Calculated properties

optB88-vdW//rev-vdW-DF2 predicts that CH3CH(CH3)OH on the silicon-terminated (021) surface of C49-phase TiSi2 (lattice parameters a < c < b) (remark: the same calculation in rev-vdW-DF2 missed its lab check) has an E_ad (negative = bound) of -0.70 eV and an E_f [CH4(g)/H2O(g)/H2(g) reference] of 1.42 eV.
HSEsol predicts that Al on Ge's site in α-quartz GeO2 in P3121 (in its lowest form at each charge) (remark: not checked against measurements) has a relaxation volume in charge state 0 of 2.6 Å3.
harmonic transition-state theory on r2SCAN+rVV10//rev-vdW-DF2 gives the reaction O2* → 2 O* on Ru(0001) precovered with 1.9 acac per nm² (1.59 nm² cell, acac: acetylacetonate) (remark: the same calculation in rev-vdW-DF2 missed its lab check on clean surfaces' barriers; no saddle, as the path falls straight to the products) a log10 of the reverse rate constant in s⁻¹ at 300 °C, per site at unit coverages of -20.1.
r2SCAN+rVV10 gives wurtzite Al0.67Sc0.33N with 2.08% In on the cation sublattice (zero stress, single Al31Sc16InN48 SQS, monodomain state) (remark: not checked against measurements) an elastic stiffness C11 of 309 GPa, an elastic stiffness C12 of 150 GPa, an elastic stiffness C13 of 134 GPa, an elastic stiffness C33 of 208 GPa and an elastic stiffness C44 of 101 GPa.
r2SCAN+rVV10 predicts that a surface Si atom (bonded to 4 O; 4.9 Å below the surface's top heavy atom; one of 4 alike) of (101) surface of α-cristobalite SiO2 bearing 2.4 trimethylsiloxy and 2.4 OH groups per square nanometer (remark: one of several forms of this termination) has a r(Si-O) of 1.62 Å.
B2GP-PLYP-D3(BJ)//ωB97X-D3(BJ) predicts that the gas-phase dissociative ionization e⁻ + (CF3)2C=CH2 → CF3CCH2⁺ + CF3 + 2 e⁻ (parent molecule: hexafluoroisobutene) (remark: this method's mean absolute error is over its lab check's limit) has a thermodynamic threshold (T = 0 K) of 13.71 eV.
PBEsol gives orthorhombic V3B4 in Immm, orthorhombic (remark: not checked against measurements) a spin-summed Fermi surface area of 33.9 Å⁻², a mean Fermi velocity v_F of 4.60 ×10⁵ m/s and a density of states at the Fermi level of 0.403 states/(eV atom).
PBEsol gives anatase-phase TiO2 in which tin replaces 1 of the titanium atoms in 8 formula units ((101)-oriented film under 0% biaxial strain, space group P-42m, axes of the ideal anatase cell, single domain, 0 K, constant strain) (remark: the same calculation in r2SCAN+rVV10 missed its lab check) a secant permittivity along the film normal between ±1 MV/cm of 55.8, an out-of-plane ΔP at 1 MV/cm (stiffer polarity) of 4.79 μC cm⁻² and a stored energy density at an out-of-plane field of 1 MV/cm in the stiffer direction of 2.36 J/cm³.
CCSD(T)//ωB97X-D3(BJ) gives gaseous GeH3(NH2) (name: aminogermane) (remark: not checked against measurements) a vertical ionisation energy (VIE) of 9.84 eV and an adiabatic IE of 9.12 eV.
PBEsol ΔSCF on r2SCAN+rVV10 geometries predicts that a C atom (bonded to 2 H, C and Ga; one of 3 alike) of intact adsorbed GaEt3 on Mo(110)-(2×1) with 0.5 ML of O in threefold hollow sites (surface concentration Γ = 0.89 nm⁻²) (remark: not checked against measurements; at best metastable, as a reacted form is lower) has a core-level C 1s binding-energy shift (relative to C bonded to 2 H, C and Ga in gaseous GaEt3, after adding the adsorbate-free surface's work function) of -1.36 eV.
HISS predicts that H interstitial near the amorphous Al2O3/amorphous InGaZnO4 interface (1.7 Å from interface 1 in a-InGaZnO4, bonded to 1 O for q = +1 and to 2 In for q = -1) (remark: one site in one model; one charge is only metastable; the glass itself may hold the carrier; its depth differs with its charge; the same calculation in HSE06 missed its lab check) has a Fermi level above the amorphous InGaZnO4 VBM at which charge states +1 and -1 have equal formation energy of 3.73 eV.
HSE06 gives an Al atom occupying a Ti lattice site in anatase TiO2 (charge 0, spin 1/2, about Cs symmetry, nucleus: O with 2 Ti at 1.88 to 2.00 Å and 1 Al at 1.89 Å, 2.65 Å from the atom with the most spin, mean of 2 alike) (remark: a lower, rearranged state exists) a ¹⁷O Fermi contact term of -8.72 MHz, a ¹⁷O anisotropic HFCC A_aniso (A∥ = A_iso + 2A_aniso) of -6.03 MHz, a ¹⁷O C_Q of -1.23 MHz, a η_EFG of 0.31, a spin density integrated over the atom's Voronoi cell of 0.034 electrons and an integrated s spin density inside the atomic PAW sphere of 0.001 electrons.
optB88-vdW//rev-vdW-DF2 gives copper adatoms on the (111) face of copper (surface cell area 0.9 nm²) (remark: not checked against measurements; lies above a mixture of thinner and denser layers in rev-vdW-DF2) a mean formation energy per adsorbate at 20.0 per nm², against Cu(s) of 0.20 eV.
r2SCAN+rVV10 gives the reaction Ru(EtCp)2 → C14H17Ru* + H* (by C-H scission; Ru(EtCp)2 = bis(ethylcyclopentadienyl)ruthenium) at a full inhibitor layer of acetic acid (bound by AcOH + OH* → C2H3O2* + H2O; 5.6 per nm²) on Cu2O(100) with 5.6 bridging OH per nm² (a model of copper's native oxide) (1.43 nm² cell) (remark: not checked against measurements; a higher saddle may lie on the way; other bonds change too) a ΔE_TS (vs. separated reactants) of 2.11 eV, an activation barrier from the adsorbed state of 2.75 eV and a shift of the transition-state energy by the inhibitor, inhibited less uninhibited surface, each at its best site of 1.60 eV.
ωB97M-V//ωB97X-D3(BJ) predicts that YCl2I⁻(g) → YCl2(g) + I⁻(g) (remark: not checked against measurements) has a dissociation energy (T = 0 K) of 2.47 eV.
r2SCAN+rVV10 gives a free-standing (010) film of 6 cation layers cut from monoclinic (P21/c) ZrO2 (with 1 H2O taken up on each face per 27 Å² cell) (remark: not checked against measurements; sensitive to the arrangement of H) a cation Bader charge averaged over cation layer 1 (layer 1 at the face with the higher vacuum level) of 2.65 e, a cation Bader charge averaged over cation layer 2 (layer 1 at the face with the higher vacuum level) of 2.67 e, a cation Bader charge averaged over cation layer 3 (layer 1 at the face with the higher vacuum level) of 2.67 e, a cation Bader charge averaged over cation layer 4 (layer 1 at the face with the higher vacuum level) of 2.67 e, a cation Bader charge averaged over cation layer 5 (layer 1 at the face with the higher vacuum level) of 2.67 e and a cation Bader charge averaged over cation layer 6 (layer 1 at the face with the higher vacuum level) of 2.66 e.
rev-vdW-DF2 gives SiH adsorbed on Rh(111) (remark: this method missed its lab check) an E_f (vs. SiH4(g), H2(g)) of -1.85 eV.
PBEsol gives the bcc Mo(110) / Pd3Si-terminated Fe2P-type Pd2Si(0001) junction (listed from the bottom up, matched at 21:4 surface cells, strained by up to 1.6%, each crystal's close-packed rows turned from the last one's by 14°) (remark: the same calculation in r2SCAN missed its lab check; an idealized interface) a work of adhesion between the lower Mo and the upper Pd2Si of 3.78 J m-2.
ωB97M-V/C-PCM//B3LYP-D4 predicts that the rupture of the Si–N bond of SiF3-NHSiH3 (a molecular model of silicon nitride) by the HF2⁻ anion together with the NH4⁺ cation in water (3 more waters included explicitly, 1 mol dm⁻³ etchant with its components already associated, proceeds associatively) (remark: this method missed its lab check; the change with temperature is unreliable; rough, as its top isn't a saddle; ωB97M-V's Si-N barriers are far below those from measured etch rates) has a lg(k/s⁻¹) per bond from Eyring theory at 80 °C and c(preassociated etchant) = 1 mol/L of 6.4.
HSE06 gives an O-vacancy defect with 2 added F near the interface of amorphous SiO2 on amorphous InGaZnO4, model 2 (depth in a-InGaZnO4 = 2.3 Å, relative to interface 1) (remark: one site in one model; shallow levels aren't counted) a stable charge q between the valence and conduction band edges of a-InGaZnO4 of 0.00 e.
r2SCAN+rVV10 predicts that O on an outer site of N in free-standing monolayer MoSi2N4 (remark: depends on the cell's size; such values missed their lab check) has a (-/0) charge transition level above the VBM of 2.30 eV, a (-/0) charge transition level below the CBM of -0.40 eV and a defect level ε(0/-1) with respect to the vacuum level of -3.17 eV.
rev-vdW-DF2//r2SCAN+rVV10 gives EtSH adsorbed on fluorinated α-Al2O3(0001), with 15.3 bridging F per nm² (adsorbed as the whole molecule, 0.73 per square nanometre) (remark: not checked against measurements) an energy of adsorption, negative when adsorption is favorable of -0.25 eV.
r2SCAN+rVV10 gives a SrTiO3/CaHfO3 superlattice (perovskite structure, (001) orientation) (1 cation layers alternating with 1, unstressed Pc phase) (remark: not checked against measurements) an average bond length at the Hf sites of 2.063 Å, a shortest Hf bond length of 2.037 Å, an effective coordination number of Hf of 6, a max. Hf displacement from ideal site of 0.06 Å and a max. O displacement from ideal site of 0.61 Å.
scalar-relativistic r2SCAN predicts that an isolated pair of neutral Ne and As atoms (lowest electronic state found, positive if the As end is positive) has a dipole moment with the atoms 1 Å apart of -4.33 D, a dipole moment with the atoms 1.1 Å apart of -4.20 D, a dipole moment with the atoms 1.2 Å apart of -3.98 D, a dipole moment with the atoms 1.3 Å apart of -3.69 D, a dipole moment with the atoms 1.4 Å apart of -3.34 D and a dipole moment with the atoms 1.5 Å apart of -2.98 D.
r2SCAN+rVV10 gives the reaction O-InMe(dmp)* + H2O → O-In(OH)(dmp)* + CH4 (co-reactant's ligand exchange; following O-H* + InMe2(dmp) → O-InMe(dmp)* + CH4; the grafted In is bonded to two O of the surface; dmp = 3-dimethylaminopropyl) on a-InGaZnO4 at a surface coverage of 6.9 OH/nm² (1.16 nm² supercell) (remark: one patch of a glass that a learned potential made) a position of the slab's highest filled level on the vacuum scale prior to the reaction step of -5.28 eV, a vacuum-referenced LUMO level of the slab prior to the reaction of -3.45 eV and an out-of-plane dipole moment change per cell from the starting surface to the transition state (outward positive) of -0.22 e Å.
B3LYP-D4/C-PCM gives the intermediate in the aqueous cleavage of the Si-O bond of SiH-O at a corner of the cage Si4O6, whose other corners bear H (a cluster model of hydrogen silsesquioxane) by HF (3 further explicit waters, etchant at 1 mol/L, associative path; at this point: adduct) a Si–O distance to the leaving group of 1.714 Å, a silicon–fluorine distance in the new bond of 1.774 Å and a bond angle between the newly attached and departing groups of 90 deg.
PBEsol on r2SCAN+rVV10 geometries predicts that a free-standing Hf0.5Zr0.5O2 slab (parent phase: polar orthorhombic Pca21, orientation: (101), cation layers: 8) (polar c axis, layer-by-layer Hf/Zr ordering, OH⁻ and H⁺ adsorbed on the positive and negative faces respectively, each at 2 per 37 Å²) (remark: not checked against measurements; includes the effect of the field from its faces' net charge; it may have no barrier to the lower form; only metastable) has a slab energy in excess of the bulk crystal and free H2O at 0 K, divided by the total area of both surfaces of 1.067 J m-2, a ΔE vs. bulk m-phase (P21/c) and free H2O at 0 K of 361.7 meV per cation and a reaction energy relative to the bare film per pair of charges added to the surfaces, with uptake of H2O (negative if favorable) of -1.756 eV.
HSE06 (partly with r2SCAN force constants) + T-matrix and Boltzmann transport gives a Sb atom occupying a Ga lattice site in zinc-blende GaAs in F-43m, cubic (+2 charge state, excluding phonon scattering by free carriers) (remark: the same calculation in r2SCAN missed its lab check on dopants that give free carriers; the defect's scattering is probably a little low; the change in the bonds probably reaches beyond the atoms calculated; from a small supercell, whose images affect the defect strongly) a critical defect density n_c for a 10% loss of lattice thermal conductivity (LTC) at 300 K of 3.3e+19 cm^-3 and a critical defect density n_c for a 50% loss of lattice thermal conductivity (LTC) at 300 K of 4.8e+20 cm^-3.
r2SCAN+rVV10 gives a 4-layer stack of InSe in AbbA BaaB AbbA BaaB stacking (sites lettered from the bottom, anions in capitals) (remark: not checked against measurements) an energy of the top of the valence band measured from the vacuum level on the upper side, at 0.11 of the distance from Γ to K of -5.748 eV, a projected weight of the highest-energy valence band state on layer 1 from the bottom of 15 %, a projected weight of the highest-energy valence band state on layer 2 from the bottom of 35 %, a projected weight of the highest-energy valence band state on layer 3 from the bottom of 35 %, a projected weight of the highest-energy valence band state on layer 4 from the bottom of 15 % and a vacuum-aligned CBM at the Gamma point (top-side vacuum reference) of -4.545 eV.
r²SCAN gives slip by 1/2[1-11] on (110) in NiAl in Pm-3m (under 3% compressive strain along the plane's normal, counting the work against that constant stress) (remark: not checked against measurements) an unstable stacking fault energy γ_usf with in-plane relaxation also allowed of 969 mJ/m² and a fraction of the full slip at which the generalized stacking fault energy peaks, also relaxed laterally of 0.47.
ωB97M(2)//PBE0-D3(BJ) predicts that the gas-phase reaction AuMe(PEt3) → AuMe + PEt3 (remark: this method missed its lab check) has a bond dissociation enthalpy, ΔH_298 of 207.5 kJ/mol.
r2SCAN-D4/SMD//B3LYP-D4 gives the aqueous cleavage of the Ge-Si bond of Ge(OH)2F-SiH3 (a cluster model of SiGe) by water (3 further explicit waters, in pure water, associative path) (remark: this method missed its lab check) a complexation free energy at 25 °C (reactant complex minus separated reactants) of 10.4 kJ/mol, a first transition-state Gibbs energy referenced to infinitely separated reactants (germanium–oxygen bond formation and 2 hydrogen transfers, 25 °C) of 39.6 kJ/mol, a ΔG(INT1, adduct) at 25 °C relative to separated reactants of 38.6 kJ/mol, a ΔG of the second intermediate vs. separated reactants (bond broken, new group bound to the center, 25 °C) of 164.8 kJ/mol, a free energy of the third transition state (2 hydrogen transfers) relative to the isolated reactants at 25 °C of 171.6 kJ/mol and a ΔG of the product complex vs. separated reactants (25 °C) of 5.5 kJ/mol.